We ran r2SCAN on the (100) yttrium orthoborate surface in #63 (outermost layer O, subsurface B, from the bulk band edges) and found that its valence band maximum below the vacuum level is 6.5 eV.
When a vacancy on the H sublattice in C10H8CdN6S2 in #64 (16g site at (0.11, 0.2, 0.06)) is calculated with r²SCAN+rVV10 with HSE06 band edges, the (+1/-1) CTL above the VBM is 1.64 eV and the (+1/-1) CTL below the CBM is 1.51 eV.